r²SCAN+rVV10 predicts that an α-In₂Se₃-type monolayer of Ga₂Se₂Te (Se-Ga-Se-Ga-Te from the bottom) (reversed polarity (4-fold metal at top), cell clamped to the polar one (4-fold metal at bottom)) (remark: not checked against measurements; the gap closes away from the polar form, so it's sensitive to the k-mesh) has a relative energy with respect to the polar structure of 22.90 meV per 5-atom cell.